DFT-r2SCAN predicts that interstitial O in a-InGaZnO4 cooled at a rate of 270 K ps⁻¹ (at a site where it rests at charge 0 as a peroxide ion, with O bonded to Zn at 2.00 Å, In at 2.07 Å, Ga at 2.30 Å, and O bonded to Ga at 1.95 Å, In at 2.31 Å, In at 2.56 Å) (remark: a learned potential made the glass; not checked against measurements, and a related check on crystals missed; a single hole may be bound too weakly; one site in one model; includes a lasting rearrangement of the glass) has a (-/2-) thermodynamic transition level below the conduction band edge of 1.06 eV and a (-/2-) thermodynamic transition level above the valence band edge of 0.42 eV.